Simulation summary

At the AM05 level, Sc2AgZn (P4/mmm) shows an enthalpy of formation of -0.33 eV per atom.
According to HISS, BaTiP₂O₈ (#164) has a calculated bandgap energy of 4.96 eV. Experiment gives BaTiP2O8 (phase not stated) a band gap of 3.8 eV (298 K).
At the MACE-MPA-0 (machine-learned potential) level, ThCr2Si2-type LaCo₂P₂ (at 2 GPa) shows a lowest Γ-point phonon frequency excluding acoustic modes (imaginary reported as negative) of 102.6 cm-1.
At the GGA-PBEsol level, La₂IrPd (#38) (remark: doubtful: two programs disagree under PBEsol; without LO-TO splitting) shows a highest-frequency Γ mode without LO–TO splitting of 137 cm-1.